1. Ba3Sc2ZrO9 in P-3m1, Mg substituting for Sc, 16.7% Mg: hybrid DFT (HSE06) density of states within about 0.4 eV of the Fermi energy 0.647 states/eV per atom
2. HfTi9Ge6 in P312: optB86b-vdW density of states within about 0.4 eV of the Fermi energy 0.778 states/eV per atom
3. AuLaSi3Y in #69, neutral silicon self-interstitial (Si_i), 24-atom cell: r2SCAN+SOC density of states within about 0.4 eV of the Fermi energy 0.307 states/eV per atom
4. ScHfIr2 in P4/mmm: DFT (r2SCAN) (remark: doubtful) density of states within about 0.4 eV of the Fermi energy 0.467 states/eV per atom
5. Mo4ReS9Te in #8: mBEEF density of states within about 0.4 eV of the Fermi energy 0.439 states/eV per atom, electron spin polarization in an energy window around EF 4.27 %, largest on-site spin moment 0.357 μ_B
6. As4SSc5 in #87, antimony at the arsenic position (Sb_As), 1 in 16: mBEEF density of states within about 0.4 eV of the Fermi energy 0.240 states/eV per atom
7. CSiTiV in #25, neutral vanadium on the titanium site (12-fold site), 32-atom cell: optB88-vdW density of states within about 0.4 eV of the Fermi energy 0.646 states/eV per atom
8. LaMn2O7Sr2 in #139, neutral oxygen vacancy defect (v_O) (site 2 of 3), 48-atom cell: DFT (r2SCAN) density of states within about 0.4 eV of the Fermi energy 0.100 states/eV per atom, electron spin polarization in an energy window around EF 89.39 %, M_tot per cell 30 μ_B, largest on-site spin moment 3.419 μ_B